Simulation summary

zinc-blende InP (F-43m), interstitial C, neutral, 2 unpaired electrons by HSE06 (partly with r²SCAN force constants) + T-matrix and Boltzmann transport (remark: the same calculation in r2SCAN missed its lab check; leaves out scattering by the defect's spin or reorientation; rough, as an atom is too loosely held to be harmonic) → defect density threshold for 10% suppression of κ_ph at T = 300 K 1.3e+18 per cm³, defect density threshold for 50% suppression of κ_ph at T = 300 K 3.3e+19 per cm³
cerium-doped α-Ga2O3 (R-3c), 3.12% Ga-site substitution, 1.3×10²¹ cm⁻³, without spin-orbit coupling, periodic arrangement of neutral dopant atoms, undoped bulk r2SCAN cell dimensions by TASK on r²SCAN geometries (remark: not checked against measurements; dopant states pin the Fermi level, so the carrier count is an estimate) → Ce character at the bottom of the conduction band 1.1 %, minority-spin CBM minus majority-spin CBM 0.009 eV